HSE06 + Boltzmann transport with a constant mean free path gives SrPtIn (Pnma) (r2SCAN-optimized geometry with lattice parameters b < a < c) (remark: the same calculation in r2SCAN missed its lab check; so anisotropic that a polycrystal's value can lie far from the mean) a weak-field ordinary Hall coefficient at 295 K with the magnetic field along the a axis of 3.30 ×10⁻¹⁰ m³/C, a weak-field ordinary Hall coefficient at 295 K with the magnetic field along the b axis of -4.75 ×10⁻¹⁰ m³/C, an ordinary Hall coefficient R0 in the low-field limit (T = 295 K, H ∥ c, negative for electrons) of 2.61 ×10⁻¹⁰ m³/C and a low-field ordinary Hall constant at 295 K, averaged over field directions (positive if hole-like) of 0.388 ×10⁻¹⁰ m³/C.

r2SCAN meta-GGA gives BaAu (Pnma) (r2SCAN structure, axes b < c < a) a vF (Fermi-surface average) of 4.36 ×10⁵ m/s.

PBEsol ΔSCF on r²SCAN geometries gives a pair made of nitrogen on the oxygen site and an oxygen vacancy (NO–VO) in α-aluminum(III) oxide (charge +3, atom: Al with 3 O at 1.75 to 1.76 Å and 1 N at 1.80 Å, 1.8 Å from the defect) (remark: such values missed their lab check, which had only other elements) an EB(Al 2p) − EB(Al 2p, perfect crystal) of 0.78 eV.

r²SCAN+rVV10 gives one Sb atom on free-standing monolayer 1H-WS2 with two neighbouring empty S columns (where it lands, in a periodic sheet of 77 atoms) an energy of the highest occupied state referenced to the atom-side vacuum level of -5.75 eV and an energy of the lowest unoccupied state referenced to the atom-side vacuum level of -5.36 eV.

r2SCAN meta-GGA gives a pair made of fluorine on the oxygen site and indium on the tin site (FO–InSn) in cassiterite (tin(IV) oxide) (charge state 0) (remark: such values missed their lab check) an initial-state O 1s BE shift vs. pristine bulk (one atom, 2.1 Å from defect center) of -0.10 eV, an initial-state EB(defective) − EB(pristine) for O 1s, averaged over 2 atoms 2.3 Å from the defect center of -0.31 eV, an initial-state O 1s BE shift vs. pristine bulk (one atom, 2.6 Å from defect center) of -0.46 eV, an initial-state EB(defective) − EB(pristine) for O 1s, averaged over 2 atoms 3.1 Å from the defect center of 0.17 eV, an initial-state ΔEB(O 1s), defective minus perfect crystal, for a single atom 3.2 Å from the defect centre (lower signed value of 2 site types there) of -0.46 eV and a mean O 1s BE shift vs. defect-free bulk in the initial-state approximation (2 atoms 3.2 Å from the defect centre, higher-valued of 2 groups at this distance) of 0.09 eV.

HSE06 hybrid DFT predicts that titanium on the copper site (TiCu) in cuprite red copper oxide (remark: a further charge may be stable; this method missed its lab check) has a most positive stable charge state of 2 e and a lower end of the stable charge-state range of 0.00 e.

HSE06 hybrid DFT predicts that the V_O+H complex in a-InGaO with In:Ga = 2:1 (per-site values, averaged) (remark: a learned potential made the glass; not checked against measurements; in r2SCAN it would probably ionise first at some sites) has a lowest Em for one H jump from metal to metal, charge +1 of 1.73 eV and a smallest single-jump barrier for metal-bonded H to form a hydroxyl group, charge state +1 of 1.27 eV.

PBEsol ΔSCF on r²SCAN geometries predicts that a pair made of a tin vacancy and a hydrogen interstitial defect (V_Sn–Hᵢ) in α-tin(II) oxide (charge -1, atom: O with 3 Sn at 2.10 to 2.13 Å, 2.5 Å from the defect) (remark: such values missed their lab check) has an EB(O 1s) − EB(O 1s, perfect crystal) of -0.57 eV.

HSE06 hybrid DFT gives a C vacancy near the interface of SiO2 on 4H-SiC(11-20) (4H-SiC region, 6.8 Å from interface no. 2, 4 Si in the site's first coordination shell) (remark: one site in one model; this method missed its lab check) a vertical (+1 → 0) level relative to the valence band maximum of 4H-SiC of 2.31 eV, a lattice relaxation energy following the vertical +1 → 0 transition of 0.69 eV, a vertical (0 → +1) level relative to the valence band maximum of 4H-SiC of 0.89 eV, a lattice relaxation energy following the vertical 0 → +1 transition of 0.73 eV and a configuration coordinate displacement ΔQ for the +1/0 transition of 2.4 amu^½ Å.

PBE0-D3(BJ)//ωB97X-D3(BJ) gives gaseous WCl5(NEtMe) (name: pentachloro(ethylmethylamido)tungsten) (remark: not checked against measurements) an IE_v of 9.35 eV, an EA_v of 3.35 eV, an adiabatic electron affinity (AEA) of 3.56 eV and a VDE of the anion of 3.70 eV.

r²SCAN+rVV10 gives MeNH2 adsorbed on bare CoSi2(111), ending in a Si-Co-Si trilayer (coverage 0.91 per nm², intact) a net charge of the adsorbed species by Bader partitioning of 0.00 e and an adsorption-induced work function change of -1.19 eV.

ωB97X-D3(BJ) predicts that gaseous SnH2(OH)⁺ (singlet, cation of: dihydrido(hydroxo)tin) has a zero-point energy EZP of 0.731 eV, a lowest harmonic frequency of 452 cm⁻¹ and a maximum harmonic wavenumber ν̃_max of 3840 cm⁻¹.